Compound & Space group & Case & expt. & Functional & Result \\
\hline
ZrS₂ & P3̄m1, trigonal & - & density = 3.87 g/cm³ (C6 (CdI2 type), 298 K), a = 3.687, c = 5.862 Å (hexagonal) & PBE+D3(BJ) & calculated density 3.969 g/cm³; average nearest-neighbor distance ⟨dNN⟩ 2.554 angstrom; cell length a 3.629 angstrom; cell length c 5.700 angstrom; ⟨d⟩ from the Zr site to its 6 NNs 2.554 angstrom \\
GaNiLi & P6̄2m, hexagonal & - & - & LDA & calculated density 6.340 g/cm³; average nearest-neighbor distance ⟨dNN⟩ 2.457 angstrom; cell length a 6.928 angstrom; cell length c 2.558 angstrom; ⟨d⟩ from the Li site to its 13 NNs 2.599 angstrom \\
zinc-blende AlP & F-43m & -1.6% uniaxial strain along [110] & unstrained AlP (cubic, F-43m): density = 2.4 g/cm³ (300 K) & PBEsol & calculated density 2.374 g/cm³; average nearest-neighbor distance ⟨dNN⟩ 2.357 angstrom; shortest Al–neighbor distance in the first coordination shell 2.357 angstrom; maximum distance from Al to its first-shell neighbors 2.366 angstrom; strain averaged over the two transverse directions 0.418 % \\
Al₃Mo & I4/mmm, tetragonal & - & - & PBEsol & calculated density 4.946 g/cm³; average nearest-neighbor distance ⟨dNN⟩ 2.670 angstrom; cell length a 3.776 angstrom; cell length c 8.331 angstrom; ⟨d⟩ from the Mo site to its 12 NNs 2.764 angstrom \\